Calculations on a rhombohedral ordered In$_{0.25}$Al$_{0.75}$P$_{0.5}$As$_{0.5}$(11$\bar{2}$0) slab in R3m (10.0 Å film) with HSE12+SOC yield an ionisation energy of 5.99 eV.
With r2SCAN+SOC, we obtain for orthorhombic HfCa$_{2}$O$_{4}$ in Pbam a cell volume per atom of 13.1 Å^3/atom.